Relaxed structures from a DFT study of the reaction GaCH3(g) + H* → GaH(CH3)* (insertion in a surface bond) at a surface Ge atom next to Ge on H-covered Si(001)-2×1

They can include metastable forms, forms that only their symmetry keeps from distorting, and reference structures, such as a clean host or a free molecule. Many lattices were held, and may come from another functional. Learned potentials proposed many of the starting structures, and made any amorphous part.

A slab (1 C, 1 Ga, 2 Ge, 51 H and 110 Si atoms), relaxed in r2SCAN+rVV10 with the first 64 atoms held:
165
Lattice="15.3748 0 0 0 15.3748 0 0 0 27.5" pbc="T T F"
H 1.922 0.789 6
H 5.766 0.789 6
H 9.609 0.789 6
H 13.453 0.789 6
H 1.922 3.055 6
H 5.766 3.055 6
H 9.609 3.055 6
H 13.453 3.055 6
H 1.922 4.633 6
H 5.766 4.633 6
H 9.609 4.633 6
H 13.453 4.633 6
H 1.922 6.899 6
H 5.766 6.899 6
H 9.609 6.899 6
H 13.453 6.899 6
H 1.922 8.476 6
H 5.766 8.476 6
H 9.609 8.476 6
H 13.453 8.476 6
H 1.922 10.742 6
H 5.766 10.742 6
H 9.609 10.742 6
H 13.453 10.742 6
H 1.922 12.32 6
H 5.766 12.32 6
H 9.609 12.32 6
H 13.453 12.32 6
H 1.922 14.586 6
H 5.766 14.586 6
H 9.609 14.586 6
H 13.453 14.586 6
Si 1.922 1.922 6.968
Si 5.766 1.922 6.968
Si 9.609 1.922 6.968
Si 13.453 1.922 6.968
Si 1.922 5.766 6.968
Si 5.766 5.766 6.968
Si 9.609 5.766 6.968
Si 13.453 5.766 6.968
Si 1.922 9.609 6.968
Si 5.766 9.609 6.968
Si 9.609 9.609 6.968
Si 13.453 9.609 6.968
Si 1.922 13.453 6.968
Si 5.766 13.453 6.968
Si 9.609 13.453 6.968
Si 13.453 13.453 6.968
Si 0 1.922 8.327
Si 3.844 1.922 8.327
Si 7.687 1.922 8.327
Si 11.531 1.922 8.327
Si 0 5.766 8.327
Si 3.844 5.766 8.327
Si 7.687 5.766 8.327
Si 11.531 5.766 8.327
Si 0 9.609 8.327
Si 3.844 9.609 8.327
Si 7.687 9.609 8.327
Si 11.531 9.609 8.327
Si 0 13.453 8.327
Si 3.844 13.453 8.327
Si 7.687 13.453 8.327
Si 11.531 13.453 8.327
Si 3.876 0 9.682
Si 7.653 0 9.682
Si 11.564 0 9.68
Si 15.343 0 9.682
Si 3.87 3.841 9.678
Si 7.661 3.842 9.68
Si 11.559 3.846 9.687
Si 15.348 3.845 9.685
Si 3.872 7.689 9.68
Si 7.663 7.689 9.682
Si 11.558 7.686 9.689
Si 15.346 7.686 9.688
Si 3.876 11.531 9.681
Si 7.655 11.531 9.683
Si 11.564 11.531 9.682
Si 15.344 11.532 9.681
Si 1.922 0.001 10.956
Si 9.609 0.001 10.952
Si 1.926 3.856 10.966
Si 9.605 3.857 10.968
Si 1.926 7.676 10.965
Si 9.606 7.676 10.975
Si 1.923 11.529 10.956
Si 9.61 11.529 10.956
Si 5.764 0.001 11.122
Si 13.453 -0.001 11.12
Si 5.764 3.842 11.1
Si 13.455 3.843 11.119
Si 5.767 7.688 11.104
Si 13.451 7.685 11.124
Si 5.764 11.532 11.12
Si 13.455 11.533 11.119
Si 1.922 1.925 12.268
Si 9.61 1.924 12.265
Si 1.96 5.766 12.302
Si 9.573 5.764 12.311
Si 1.923 9.605 12.268
Si 9.61 9.609 12.275
Si 1.921 13.452 12.268
Si 9.609 13.455 12.266
Si 5.763 1.929 12.517
Si 13.454 1.92 12.519
Si 5.761 5.762 12.483
Si 13.458 5.761 12.523
Si 5.762 9.607 12.516
Si 13.457 9.613 12.519
Si 5.764 13.453 12.522
Si 13.454 13.453 12.522
Si 0.108 1.919 13.76
Si 3.734 1.919 13.761
Si 7.795 1.913 13.754
Si 11.423 1.914 13.757
Si 7.714 5.738 13.829
Si 11.424 5.738 13.753
Si 0.118 5.764 13.757
Si 3.806 5.761 13.829
Si 0.111 9.609 13.761
Si 3.735 9.609 13.761
Si 7.789 9.641 13.754
Si 11.43 9.639 13.759
Si 0.109 13.452 13.762
Si 3.734 13.452 13.761
Si 7.796 13.46 13.758
Si 11.421 13.459 13.758
Si 0.718 -0.001 14.979
Si 8.406 0 14.978
Si 10.812 0 14.979
Si 0.704 3.841 14.982
Si 3.111 3.831 14.988
Si 8.423 3.813 14.987
Si 10.83 3.827 14.985
Si 0.711 7.686 14.982
Si 3.12 7.695 14.989
Ge 8.381 7.706 15.029
Ge 10.873 7.688 15.024
Si 0.719 11.53 14.98
Si 3.126 11.53 14.98
Si 8.405 11.548 14.983
Si 10.812 11.547 14.984
Si 3.125 15.373 14.98
Ga 5.833 5.642 16.039
H 0.185 -0.001 16.374
H 3.66 0 16.374
H 7.868 0.003 16.371
H 11.347 0.001 16.373
H 0.175 3.839 16.378
H 3.632 3.799 16.395
H 7.898 3.774 16.393
H 11.358 3.827 16.381
H 0.182 7.688 16.378
H 3.644 7.728 16.394
H 0.185 11.53 16.374
H 3.661 11.53 16.374
H 7.866 11.543 16.375
H 11.348 11.547 16.377
H 7.82 7.743 16.471
H 11.421 7.689 16.461
C 5.902 5.547 18.038
H 5.731 4.515 18.363
H 6.879 5.872 18.406
H 5.129 6.184 18.478

A slab (1 C, 1 Ga, 2 Ge, 51 H and 110 Si atoms), relaxed in r2SCAN+rVV10 with the first 64 atoms held:
165
Lattice="15.3748 0 0 0 15.3748 0 0 0 27.5" pbc="T T F"
H 1.922 0.789 6
H 5.766 0.789 6
H 9.609 0.789 6
H 13.453 0.789 6
H 1.922 3.055 6
H 5.766 3.055 6
H 9.609 3.055 6
H 13.453 3.055 6
H 1.922 4.633 6
H 5.766 4.633 6
H 9.609 4.633 6
H 13.453 4.633 6
H 1.922 6.899 6
H 5.766 6.899 6
H 9.609 6.899 6
H 13.453 6.899 6
H 1.922 8.476 6
H 5.766 8.476 6
H 9.609 8.476 6
H 13.453 8.476 6
H 1.922 10.742 6
H 5.766 10.742 6
H 9.609 10.742 6
H 13.453 10.742 6
H 1.922 12.32 6
H 5.766 12.32 6
H 9.609 12.32 6
H 13.453 12.32 6
H 1.922 14.586 6
H 5.766 14.586 6
H 9.609 14.586 6
H 13.453 14.586 6
Si 1.922 1.922 6.968
Si 5.766 1.922 6.968
Si 9.609 1.922 6.968
Si 13.453 1.922 6.968
Si 1.922 5.766 6.968
Si 5.766 5.766 6.968
Si 9.609 5.766 6.968
Si 13.453 5.766 6.968
Si 1.922 9.609 6.968
Si 5.766 9.609 6.968
Si 9.609 9.609 6.968
Si 13.453 9.609 6.968
Si 1.922 13.453 6.968
Si 5.766 13.453 6.968
Si 9.609 13.453 6.968
Si 13.453 13.453 6.968
Si 0 1.922 8.327
Si 3.844 1.922 8.327
Si 7.687 1.922 8.327
Si 11.531 1.922 8.327
Si 0 5.766 8.327
Si 3.844 5.766 8.327
Si 7.687 5.766 8.327
Si 11.531 5.766 8.327
Si 0 9.609 8.327
Si 3.844 9.609 8.327
Si 7.687 9.609 8.327
Si 11.531 9.609 8.327
Si 0 13.453 8.327
Si 3.844 13.453 8.327
Si 7.687 13.453 8.327
Si 11.531 13.453 8.327
Si 3.875 0 9.682
Si 7.653 0 9.681
Si 11.564 0 9.681
Si 15.342 0 9.682
Si 3.875 3.843 9.681
Si 7.655 3.844 9.683
Si 11.563 3.843 9.682
Si 15.342 3.844 9.683
Si 3.877 7.687 9.683
Si 7.656 7.687 9.685
Si 11.561 7.687 9.684
Si 15.34 7.687 9.685
Si 3.876 11.531 9.681
Si 7.655 11.532 9.683
Si 11.563 11.531 9.682
Si 15.341 11.532 9.681
Si 1.921 0 10.955
Si 9.608 0 10.951
Si 1.922 3.844 10.956
Si 9.61 3.844 10.955
Si 1.922 7.686 10.955
Si 9.609 7.687 10.96
Si 1.921 11.532 10.953
Si 9.609 11.531 10.956
Si 5.764 0 11.121
Si 13.452 0 11.121
Si 5.763 3.841 11.121
Si 13.452 3.843 11.122
Si 5.766 7.687 11.125
Si 13.449 7.688 11.126
Si 5.765 11.533 11.12
Si 13.452 11.533 11.121
Si 1.92 1.922 12.269
Si 9.607 1.921 12.266
Si 1.922 5.765 12.272
Si 9.606 5.763 12.272
Si 1.919 9.61 12.266
Si 9.608 9.61 12.273
Si 1.921 13.453 12.269
Si 9.608 13.455 12.266
Si 5.763 1.92 12.522
Si 13.451 1.922 12.522
Si 5.765 5.761 12.522
Si 13.448 5.764 12.525
Si 5.768 9.613 12.521
Si 13.45 9.612 12.524
Si 5.764 13.454 12.522
Si 13.452 13.454 12.522
Si 0.107 1.922 13.761
Si 3.732 1.921 13.761
Si 7.795 1.915 13.758
Si 11.419 1.917 13.759
Si 11.416 5.745 13.764
Si 0.107 5.765 13.762
Si 3.736 5.764 13.766
Si 7.793 5.756 13.754
Si 0.107 9.611 13.76
Si 3.734 9.613 13.754
Si 7.796 9.618 13.759
Si 11.418 9.636 13.763
Si 0.108 13.453 13.761
Si 3.733 13.453 13.762
Si 7.796 13.457 13.758
Si 11.419 13.46 13.759
Si 0.716 0 14.979
Si 3.123 0 14.98
Si 8.404 -0.001 14.978
Si 10.811 0.001 14.979
Si 0.715 3.843 14.98
Si 3.122 3.841 14.981
Si 8.399 3.836 14.972
Si 10.806 3.83 14.981
Si 0.714 7.69 14.978
Si 3.122 7.693 14.974
Ge 10.825 7.692 15.029
Si 0.717 11.532 14.98
Si 3.125 11.53 14.978
Si 8.399 11.539 14.978
Si 10.807 11.548 14.983
Ge 8.315 7.679 15.088
H 0.183 0 16.373
H 3.657 0.001 16.374
H 7.868 -0.001 16.372
H 11.347 0.002 16.372
H 0.182 3.842 16.375
H 3.654 3.837 16.377
H 7.869 3.832 16.368
H 11.339 3.831 16.376
H 0.183 7.691 16.373
H 3.655 7.709 16.371
H 0.184 11.53 16.374
H 3.663 11.523 16.371
H 7.863 11.545 16.37
H 11.344 11.545 16.376
H 11.41 7.69 16.454
H 5.66 5.674 16.822
Ga 7.174 7.71 17.232
C 6.049 6.182 17.708
H 7.36 8.945 18.163
H 6.668 5.463 18.258
H 5.22 6.48 18.353

A slab (1 C, 1 Ga, 2 Ge, 51 H and 110 Si atoms), relaxed in r2SCAN+rVV10 with the first 64 atoms held:
165
Lattice="15.3748 0 0 0 15.3748 0 0 0 27.5" pbc="T T F"
H 1.922 0.789 6
H 5.766 0.789 6
H 9.609 0.789 6
H 13.453 0.789 6
H 1.922 3.055 6
H 5.766 3.055 6
H 9.609 3.055 6
H 13.453 3.055 6
H 1.922 4.633 6
H 5.766 4.633 6
H 9.609 4.633 6
H 13.453 4.633 6
H 1.922 6.899 6
H 5.766 6.899 6
H 9.609 6.899 6
H 13.453 6.899 6
H 1.922 8.476 6
H 5.766 8.476 6
H 9.609 8.476 6
H 13.453 8.476 6
H 1.922 10.742 6
H 5.766 10.742 6
H 9.609 10.742 6
H 13.453 10.742 6
H 1.922 12.32 6
H 5.766 12.32 6
H 9.609 12.32 6
H 13.453 12.32 6
H 1.922 14.586 6
H 5.766 14.586 6
H 9.609 14.586 6
H 13.453 14.586 6
Si 1.922 1.922 6.968
Si 5.766 1.922 6.968
Si 9.609 1.922 6.968
Si 13.453 1.922 6.968
Si 1.922 5.766 6.968
Si 5.766 5.766 6.968
Si 9.609 5.766 6.968
Si 13.453 5.766 6.968
Si 1.922 9.609 6.968
Si 5.766 9.609 6.968
Si 9.609 9.609 6.968
Si 13.453 9.609 6.968
Si 1.922 13.453 6.968
Si 5.766 13.453 6.968
Si 9.609 13.453 6.968
Si 13.453 13.453 6.968
Si 0 1.922 8.327
Si 3.844 1.922 8.327
Si 7.687 1.922 8.327
Si 11.531 1.922 8.327
Si 0 5.766 8.327
Si 3.844 5.766 8.327
Si 7.687 5.766 8.327
Si 11.531 5.766 8.327
Si 0 9.609 8.327
Si 3.844 9.609 8.327
Si 7.687 9.609 8.327
Si 11.531 9.609 8.327
Si 0 13.453 8.327
Si 3.844 13.453 8.327
Si 7.687 13.453 8.327
Si 11.531 13.453 8.327
Si 3.876 0 9.682
Si 7.654 0 9.682
Si 11.565 0 9.681
Si 15.343 0 9.681
Si 3.876 3.843 9.681
Si 7.655 3.844 9.683
Si 11.564 3.843 9.681
Si 15.344 3.843 9.681
Si 3.872 7.685 9.68
Si 7.663 7.686 9.682
Si 11.557 7.689 9.689
Si 15.346 7.689 9.688
Si 3.871 11.533 9.678
Si 7.661 11.533 9.679
Si 11.559 11.529 9.687
Si 15.349 11.53 9.686
Si 9.609 -0.001 10.952
Si 1.922 3.845 10.956
Si 9.61 3.845 10.956
Si 1.926 7.7 10.966
Si 9.606 7.699 10.974
Si 1.927 11.518 10.966
Si 9.606 11.518 10.968
Si 1.922 15.373 10.956
Si 5.765 -0.001 11.122
Si 13.454 0.001 11.121
Si 5.764 3.843 11.12
Si 13.455 3.841 11.119
Si 5.767 7.687 11.103
Si 13.452 7.689 11.124
Si 5.765 11.533 11.099
Si 13.455 11.532 11.119
Si 1.922 1.922 12.268
Si 9.609 1.92 12.267
Si 1.923 5.77 12.268
Si 9.612 5.766 12.274
Si 1.963 9.609 12.304
Si 9.574 9.611 12.312
Si 1.922 13.448 12.267
Si 9.611 13.451 12.265
Si 5.765 1.921 12.522
Si 13.454 1.922 12.523
Si 5.762 5.768 12.515
Si 13.458 5.761 12.519
Si 5.762 9.613 12.481
Si 13.459 9.615 12.523
Si 5.764 13.446 12.517
Si 13.455 13.454 12.52
Si 0.11 1.921 13.762
Si 3.735 1.922 13.76
Si 7.796 1.915 13.759
Si 11.421 1.917 13.76
Si 7.79 5.733 13.752
Si 11.431 5.736 13.758
Si 0.112 5.764 13.761
Si 3.736 5.765 13.761
Si 0.119 9.61 13.757
Si 3.812 9.613 13.833
Si 7.714 9.634 13.829
Si 11.424 9.639 13.755
Si 0.11 13.454 13.76
Si 3.735 13.455 13.759
Si 7.796 13.461 13.754
Si 11.423 13.462 13.758
Si 0.719 -0.001 14.979
Si 3.126 0.001 14.979
Si 8.406 -0.001 14.979
Si 10.812 0.001 14.98
Si 0.719 3.843 14.98
Si 3.126 3.843 14.979
Si 8.404 3.828 14.983
Si 10.812 3.829 14.985
Si 0.71 7.688 14.982
Si 3.119 7.679 14.989
Ge 8.388 7.665 15.028
Ge 10.88 7.688 15.024
Si 0.707 11.533 14.982
Si 3.115 11.544 14.99
Si 10.827 11.549 14.986
Si 8.419 11.559 14.988
Ga 5.835 9.63 16.029
H 0.186 -0.001 16.374
H 3.661 -0.001 16.372
H 11.347 0 16.373
H 0.186 3.844 16.374
H 3.661 3.844 16.373
H 7.864 3.836 16.375
H 11.347 3.831 16.378
H 3.642 7.645 16.394
H 0.182 7.685 16.379
H 0.176 11.535 16.377
H 3.635 11.579 16.396
H 7.89 11.595 16.393
H 11.356 11.55 16.382
H 7.868 15.371 16.371
H 7.827 7.626 16.471
H 11.425 7.685 16.463
C 5.916 9.543 18.028
H 5.578 8.56 18.369
H 6.941 9.7 18.375
H 5.272 10.308 18.472

A slab (1 C, 1 Ga, 2 Ge, 51 H and 110 Si atoms), relaxed in r2SCAN+rVV10 with the first 64 atoms held:
165
Lattice="15.3748 0 0 0 15.3748 0 0 0 27.5" pbc="T T F"
H 1.922 0.789 6
H 5.766 0.789 6
H 9.609 0.789 6
H 13.453 0.789 6
H 1.922 3.055 6
H 5.766 3.055 6
H 9.609 3.055 6
H 13.453 3.055 6
H 1.922 4.633 6
H 5.766 4.633 6
H 9.609 4.633 6
H 13.453 4.633 6
H 1.922 6.899 6
H 5.766 6.899 6
H 9.609 6.899 6
H 13.453 6.899 6
H 1.922 8.476 6
H 5.766 8.476 6
H 9.609 8.476 6
H 13.453 8.476 6
H 1.922 10.742 6
H 5.766 10.742 6
H 9.609 10.742 6
H 13.453 10.742 6
H 1.922 12.32 6
H 5.766 12.32 6
H 9.609 12.32 6
H 13.453 12.32 6
H 1.922 14.586 6
H 5.766 14.586 6
H 9.609 14.586 6
H 13.453 14.586 6
Si 1.922 1.922 6.968
Si 5.766 1.922 6.968
Si 9.609 1.922 6.968
Si 13.453 1.922 6.968
Si 1.922 5.766 6.968
Si 5.766 5.766 6.968
Si 9.609 5.766 6.968
Si 13.453 5.766 6.968
Si 1.922 9.609 6.968
Si 5.766 9.609 6.968
Si 9.609 9.609 6.968
Si 13.453 9.609 6.968
Si 1.922 13.453 6.968
Si 5.766 13.453 6.968
Si 9.609 13.453 6.968
Si 13.453 13.453 6.968
Si 0 1.922 8.327
Si 3.844 1.922 8.327
Si 7.687 1.922 8.327
Si 11.531 1.922 8.327
Si 0 5.766 8.327
Si 3.844 5.766 8.327
Si 7.687 5.766 8.327
Si 11.531 5.766 8.327
Si 0 9.609 8.327
Si 3.844 9.609 8.327
Si 7.687 9.609 8.327
Si 11.531 9.609 8.327
Si 0 13.453 8.327
Si 3.844 13.453 8.327
Si 7.687 13.453 8.327
Si 11.531 13.453 8.327
Si 3.876 -0.001 9.682
Si 7.654 -0.001 9.682
Si 11.564 0 9.681
Si 15.343 0 9.681
Si 3.876 3.843 9.681
Si 7.655 3.844 9.683
Si 11.564 3.843 9.681
Si 15.343 3.843 9.68
Si 3.872 7.685 9.68
Si 7.663 7.686 9.682
Si 11.557 7.689 9.689
Si 15.346 7.689 9.687
Si 3.87 11.533 9.678
Si 7.661 11.533 9.68
Si 11.558 11.529 9.687
Si 15.348 11.53 9.686
Si 1.922 -0.001 10.955
Si 1.922 3.846 10.955
Si 9.61 3.845 10.956
Si 1.926 7.7 10.966
Si 9.606 7.699 10.975
Si 1.926 11.519 10.966
Si 9.605 11.517 10.969
Si 9.609 15.373 10.952
Si 5.765 -0.002 11.123
Si 13.454 0 11.12
Si 5.764 3.842 11.12
Si 13.455 3.841 11.118
Si 5.768 7.687 11.104
Si 13.451 7.689 11.124
Si 5.764 11.534 11.1
Si 13.455 11.532 11.119
Si 1.922 1.922 12.267
Si 9.609 1.92 12.266
Si 1.922 5.77 12.267
Si 9.611 5.766 12.275
Si 1.963 9.609 12.304
Si 9.573 9.61 12.313
Si 1.922 13.449 12.268
Si 9.61 13.45 12.266
Si 5.765 1.921 12.522
Si 13.454 1.921 12.521
Si 5.761 5.768 12.515
Si 13.457 5.761 12.518
Si 5.761 9.613 12.482
Si 13.457 9.614 12.522
Si 5.764 13.446 12.518
Si 13.454 13.454 12.52
Si 0.11 1.922 13.761
Si 3.734 1.922 13.76
Si 7.797 1.913 13.758
Si 11.422 1.915 13.758
Si 7.789 5.731 13.752
Si 11.431 5.736 13.758
Si 0.11 5.764 13.76
Si 3.734 5.764 13.76
Si 0.118 9.611 13.755
Si 3.81 9.612 13.834
Si 7.713 9.633 13.83
Si 11.424 9.637 13.755
Si 0.109 13.454 13.76
Si 3.735 13.455 13.761
Si 7.795 13.459 13.756
Si 11.423 13.46 13.759
Si 0.719 0 14.979
Si 3.126 0.001 14.979
Si 10.813 0 14.979
Si 0.719 3.843 14.979
Si 3.126 3.843 14.979
Si 8.406 3.826 14.983
Si 10.814 3.827 14.983
Si 0.708 7.688 14.98
Si 3.115 7.677 14.988
Ge 8.385 7.664 15.027
Ge 10.879 7.686 15.024
Si 0.706 11.533 14.982
Si 3.113 11.543 14.989
Si 10.825 11.547 14.988
Si 8.417 11.557 14.991
Si 8.406 15.373 14.979
Ga 5.826 9.645 16.03
H 0.186 0 16.374
H 3.661 0.002 16.373
H 11.348 0 16.372
H 0.186 3.844 16.374
H 3.661 3.843 16.372
H 7.867 3.832 16.375
H 11.349 3.829 16.377
H 3.635 7.64 16.394
H 0.18 7.685 16.376
H 0.176 11.534 16.378
H 11.355 11.548 16.383
H 3.634 11.578 16.395
H 7.887 11.593 16.395
H 7.868 15.371 16.372
H 7.824 7.624 16.47
H 11.423 7.684 16.462
C 5.919 9.664 18.032
H 5.389 8.797 18.439
H 6.959 9.629 18.367
H 5.453 10.573 18.424

A slab (1 C, 1 Ga, 2 Ge, 51 H and 110 Si atoms), relaxed in r2SCAN+rVV10 with the first 64 atoms held:
165
Lattice="15.3748 0 0 0 15.3748 0 0 0 27.5" pbc="T T F"
H 1.922 0.789 6
H 5.766 0.789 6
H 9.609 0.789 6
H 13.453 0.789 6
H 1.922 3.055 6
H 5.766 3.055 6
H 9.609 3.055 6
H 13.453 3.055 6
H 1.922 4.633 6
H 5.766 4.633 6
H 9.609 4.633 6
H 13.453 4.633 6
H 1.922 6.899 6
H 5.766 6.899 6
H 9.609 6.899 6
H 13.453 6.899 6
H 1.922 8.476 6
H 5.766 8.476 6
H 9.609 8.476 6
H 13.453 8.476 6
H 1.922 10.742 6
H 5.766 10.742 6
H 9.609 10.742 6
H 13.453 10.742 6
H 1.922 12.32 6
H 5.766 12.32 6
H 9.609 12.32 6
H 13.453 12.32 6
H 1.922 14.586 6
H 5.766 14.586 6
H 9.609 14.586 6
H 13.453 14.586 6
Si 1.922 1.922 6.968
Si 5.766 1.922 6.968
Si 9.609 1.922 6.968
Si 13.453 1.922 6.968
Si 1.922 5.766 6.968
Si 5.766 5.766 6.968
Si 9.609 5.766 6.968
Si 13.453 5.766 6.968
Si 1.922 9.609 6.968
Si 5.766 9.609 6.968
Si 9.609 9.609 6.968
Si 13.453 9.609 6.968
Si 1.922 13.453 6.968
Si 5.766 13.453 6.968
Si 9.609 13.453 6.968
Si 13.453 13.453 6.968
Si 0 1.922 8.327
Si 3.844 1.922 8.327
Si 7.687 1.922 8.327
Si 11.531 1.922 8.327
Si 0 5.766 8.327
Si 3.844 5.766 8.327
Si 7.687 5.766 8.327
Si 11.531 5.766 8.327
Si 0 9.609 8.327
Si 3.844 9.609 8.327
Si 7.687 9.609 8.327
Si 11.531 9.609 8.327
Si 0 13.453 8.327
Si 3.844 13.453 8.327
Si 7.687 13.453 8.327
Si 11.531 13.453 8.327
Si 3.875 -0.001 9.68
Si 7.652 -0.001 9.679
Si 11.566 -0.001 9.679
Si 15.344 -0.001 9.68
Si 3.877 3.844 9.682
Si 7.658 3.845 9.685
Si 11.562 3.845 9.685
Si 15.343 3.844 9.682
Si 3.879 7.687 9.685
Si 7.659 7.686 9.687
Si 11.561 7.686 9.687
Si 15.341 7.687 9.685
Si 3.876 11.532 9.68
Si 7.655 11.532 9.682
Si 11.563 11.532 9.682
Si 15.343 11.532 9.68
Si 9.609 15.37 10.943
Si 1.922 0 10.954
Si 1.922 3.844 10.955
Si 9.61 3.852 10.965
Si 1.922 7.688 10.955
Si 9.61 7.686 10.97
Si 1.922 11.531 10.953
Si 9.609 11.528 10.955
Si 5.766 3.844 11.122
Si 13.453 3.844 11.122
Si 5.769 7.688 11.128
Si 13.45 7.688 11.128
Si 5.763 11.533 11.118
Si 13.455 11.533 11.118
Si 5.763 15.373 11.118
Si 13.456 15.372 11.118
Si 1.923 1.922 12.267
Si 9.61 1.915 12.255
Si 1.923 5.766 12.268
Si 9.611 5.767 12.3
Si 1.923 9.61 12.268
Si 9.61 9.613 12.277
Si 1.922 13.453 12.267
Si 9.609 13.454 12.264
Si 5.762 1.919 12.516
Si 13.459 1.918 12.516
Si 5.769 5.762 12.529
Si 13.453 5.762 12.528
Si 5.765 9.617 12.521
Si 13.455 9.616 12.521
Si 5.765 13.454 12.521
Si 13.454 13.453 12.522
Si 7.796 1.902 13.743
Si 11.423 1.9 13.743
Si 0.111 1.921 13.761
Si 3.734 1.921 13.76
Si 0.112 5.766 13.762
Si 3.735 5.766 13.762
Si 7.789 5.757 13.789
Si 11.432 5.758 13.789
Si 0.11 9.611 13.76
Si 3.735 9.611 13.76
Si 7.791 9.635 13.759
Si 11.429 9.635 13.76
Si 0.11 13.453 13.76
Si 3.734 13.453 13.76
Si 7.798 13.458 13.757
Si 11.421 13.458 13.757
Si 0.719 -0.001 14.979
Si 3.126 -0.001 14.978
Si 0.719 3.843 14.978
Si 3.127 3.843 14.978
Si 8.406 3.821 14.97
Si 10.82 3.821 14.969
Si 0.719 7.689 14.978
Si 3.127 7.689 14.978
Si 0.719 11.532 14.979
Si 3.126 11.532 14.979
Si 8.406 11.546 14.979
Si 10.813 11.546 14.979
Si 8.406 15.373 14.978
Si 10.812 15.372 14.978
Ge 8.367 7.704 15.055
Ge 10.854 7.704 15.057
H 0.185 0 16.372
H 3.66 0 16.372
H 7.866 0.009 16.369
H 11.352 0.008 16.369
H 7.849 3.724 16.364
H 11.381 3.722 16.361
H 0.185 3.841 16.373
H 3.661 3.842 16.373
H 0.185 7.689 16.372
H 3.661 7.69 16.372
H 0.184 11.532 16.372
H 3.66 11.533 16.373
H 7.869 11.547 16.372
H 11.349 11.547 16.372
H 7.783 7.731 16.474
H 11.437 7.731 16.476
Ga 9.615 4.913 17.476
H 9.618 2.331 18.155
C 9.597 3.284 18.689
H 8.698 3.308 19.313
H 10.467 3.323 19.353
